{"compound": "TaFeGe", "space_group": "No. 62", "method": "r²SCAN", "tantalum 5d occupation number per atom": 4.2, "DOS-weighted average of E − EF over occupied Ta 5d states [eV]": -2.91, "iron 3d occupation number per atom": 6.8, "DOS-weighted average of E − EF over occupied Fe 3d states [eV]": -2.94, "germanium 4s occupation number per atom": 1.3, "DOS-weighted average of E − EF over occupied Ge 4s states [eV]": -10.33}
{"compound": "AgGaAl", "space_group": "No. 156", "method": "r²SCAN", "silver 4d occupation number per atom": 9.7, "DOS-weighted average of E − EF over occupied Ag 4d states [eV]": -5.68, "gallium 4s occupation number per atom": 1.2, "DOS-weighted average of E − EF over occupied Ga 4s states [eV]": -5.92, "gallium 4p occupation number per atom": 2.2, "DOS-weighted average of E − EF over occupied Ga 4p states [eV]": -4.10}
{"compound": "SrLaAgGe", "space_group": "F-43m", "method": "r²SCAN", "germanium 4s occupation number per atom": 1.6, "DOS-weighted average of E − EF over occupied Ge 4s states [eV]": -8.14, "germanium 4p occupation number per atom": 3.5, "DOS-weighted average of E − EF over occupied Ge 4p states [eV]": -1.78}
{"compound": "CdMnInBr5", "space_group": "No. 15", "method": "r2SCAN+U+rVV10", "cadmium 4d occupation number per atom": 10, "occupied Cd 4d band center relative to the valence band maximum [eV]": -7.95, "manganese 3d occupation number per atom": 5.2, "occupied Mn 3d band center relative to the valence band maximum [eV]": -3.53, "indium 5s occupation number per atom": 2.0, "occupied In 5s band center relative to the valence band maximum [eV]": -2.06}
{"compound": "PuPd2Au4", "space_group": "I4/mmm", "method": "r²SCAN", "plutonium 6d occupation number per atom": 2.4, "DOS-weighted average of E − EF over occupied Pu 6d states [eV]": -3.85, "plutonium 5f occupation number per atom": 5.4, "DOS-weighted average of E − EF over occupied Pu 5f states [eV]": -1.20, "palladium 4d occupation number per atom": 9.4, "DOS-weighted average of E − EF over occupied Pd 4d states [eV]": -2.44}
{"compound": "LaSc5", "space_group": "R32", "method": "r²SCAN", "lanthanum 5d occupation number per atom": 3.1, "DOS-weighted average of E − EF over occupied La 5d states [eV]": -1.17, "lanthanum 4f occupation number per atom": 0.1, "DOS-weighted average of E − EF over occupied La 4f states [eV]": -0.47, "scandium 3d occupation number per atom": 1.8, "DOS-weighted average of E − EF over occupied Sc 3d states [eV]": -0.81}
{"compound": "Y3Zr4", "space_group": "P63/m", "method": "r²SCAN", "yttrium 4d occupation number per atom": 2.1, "DOS-weighted average of E − EF over occupied Y 4d states [eV]": -1.06, "zirconium 4d occupation number per atom": 3.0, "DOS-weighted average of E − EF over occupied Zr 4d states [eV]": -1.16}
{"compound": "BaZnIn3", "space_group": "I4mm", "method": "r²SCAN", "indium 5p occupation number per atom": 2.5, "DOS-weighted average of E − EF over occupied In 5p states [eV]": -2.63}
{"compound": "KMnAlF6", "space_group": "No. 62", "method": "r2SCAN+U", "fluorine 2p occupation number per atom": 5.7, "occupied F 2p band center relative to the valence band maximum [eV]": -4.56}
{"compound": "rhenium(VI) oxytetrafluoride", "space_group": "No. 15", "method": "r2SCAN+rVV10", "rhenium 5d occupation number per atom": 3.9, "occupied Re 5d band center relative to the valence band maximum [eV]": -6.23, "oxygen 2p occupation number per atom": 4.3, "occupied O 2p band center relative to the valence band maximum [eV]": -5.06, "fluorine 2p occupation number per atom": 5.5, "occupied F 2p band center relative to the valence band maximum [eV]": -5.09}
{"compound": "HfRhPdGa", "space_group": "No. 216", "method": "r²SCAN", "hafnium 5d occupation number per atom": 2.8, "DOS-weighted average of E − EF over occupied Hf 5d states [eV]": -3.39, "rhodium 4d occupation number per atom": 8.4, "DOS-weighted average of E − EF over occupied Rh 4d states [eV]": -2.94, "palladium 4d occupation number per atom": 9.2, "DOS-weighted average of E − EF over occupied Pd 4d states [eV]": -4.10}
{"compound": "HgPaSnI6", "space_group": "No. 163", "method": "r2SCAN+rVV10", "mercury 5d occupation number per atom": 10, "occupied Hg 5d band center relative to the valence band maximum [eV]": -5.04, "protactinium 6d occupation number per atom": 2.4, "protactinium 5f occupation number per atom": 1.8, "occupied Pa 5f band center relative to the valence band maximum [eV]": -0.85, "tin 5s occupation number per atom": 2.0}
{"compound": "VCo5Ga4", "space_group": "No. 123", "method": "r²SCAN", "vanadium 3d occupation number per atom": 3.9, "DOS-weighted average of E − EF over occupied V 3d states [eV]": -2.41, "cobalt 3d occupation number per atom": 7.9, "DOS-weighted average of E − EF over occupied Co 3d states [eV]": -2.06, "gallium 4s occupation number per atom": 1.1, "DOS-weighted average of E − EF over occupied Ga 4s states [eV]": -7.71}
{"compound": "Y4Rh3In", "space_group": "No. 123", "method": "r²SCAN", "indium 5p occupation number per atom": 2.4, "DOS-weighted average of E − EF over occupied In 5p states [eV]": -2.21}
{"compound": "Pt3Cd2Ga", "space_group": "No. 166", "method": "r²SCAN", "gallium 4p occupation number per atom": 2.4, "DOS-weighted average of E − EF over occupied Ga 4p states [eV]": -4.41}
{"compound": "GdPtAs", "space_group": "No. 194", "method": "r²SCAN", "gadolinium 5d occupation number per atom": 2.0, "DOS-weighted average of E − EF over occupied Gd 5d states [eV]": -3.21, "gadolinium 4f occupation number per atom": 7.1, "DOS-weighted average of E − EF over occupied Gd 4f states [eV]": -5.58, "platinum 5d occupation number per atom": 8.9, "DOS-weighted average of E − EF over occupied Pt 5d states [eV]": -3.68}